Computed values

crystal & space group & functional & result \\
\hline
SrAl2Se4 & P4/nbm & MACE-MPA-0+D3(BJ) (machine-learned potential) & bulk modulus B_0 39 GPa \\
CdHf3N4 & Pm-3m & DFT-PBEsol & lowest q = 0 optical phonon frequency ν_opt (minus sign if imaginary) 107.8 cm-1 \\